First-principles data

We ran r2SCAN meta-GGA on the recoil ejection of F from the surface of fluorinated bixbyite In2O3(111), with 3.4 bridging F per nm² (kick along the outward normal to the F atom, which has 2 F-In bonds to the surface and is outermost, 1.78 nm² cell at 0 K) and found that its mean F–In anchoring bond length, pre-kick is 2.25 Å, its Bader charge on the kicked F atom before the kick is -0.78 e and its average Bader charge on the bonded In neighbours prior to recoil is 1.98 e.